Compound & Symmetry & Case & Theory & Result \\
\hline
BiLa₄Mg₄Sb₃O₂ & Amm2 & - & r2SCAN & average distance from Bi to its 9 nearest neighbors 3.199 Å \\
NiSrGe₂(001) & Cmcm & 8.3 Å film & r2SCAN & calculated energy band gap 0.00 eV \\
Sn₄PtPd & P4/mmm & - & r²SCAN-L & electronic DOS in a window of about ±0.4 eV centered on the Fermi energy 0.419 states/eV per atom; mixing enthalpy with respect to Fm3̄m PtSn₂ and Fm3̄m PdSn₂ 4.185 meV per atom \\
IrAg₂F₆ & P3̄1m & - & WC & electronic DOS in a window of about ±0.4 eV centered on the Fermi energy 0.638 states/eV per atom; DOS spin polarization near E_F -41.40 %; largest on-site spin moment 0.620 μ_B \\